Calculated properties

hexagonal WC (space group #187), WC structure, under uniaxial tensile stress along [101̄1]; r2SCAN; shortest W–C bond length at peak stress among bonds present in the unstrained crystal 2.17 angstrom; maximum W–C bond length at peak stress (bonds as defined in the unstrained crystal) 2.55 angstrom
gaseous W(C2H4)(CO)5⁻, doublet, in loosely held pieces, anion of: pentacarbonyl(ethylene)tungsten; ωB97X-D3(BJ); shortest W–C distance 1.949 angstrom